compound  space group  functional  cell volume per atom [Å³ per atom]
NaZnAlSb₂  I4̄m2, No. 119  HSEsol  26.3